DFT results

- Ti2GeN (P6_3/mmc, #194), [0001]–[1-100] shear strain: +4.5%: r²SCAN nearest-neighbor distance averaged over all atoms 2.216 Å, distance from germanium to the closest atom in its first coordination shell 2.639 Å, maximum first-shell Ge–neighbour separation r_max 3.029 Å
- scandium rhodium iridium germanide (Sc3RhIr2Ge3) (Amm2, #38), lattice fixed to that of Sc3RhCo2Ge3: r²SCAN nearest-neighbor distance averaged over all atoms 2.565 Å, ⟨d⟩ from the Ir site to its 12 NNs 2.790 Å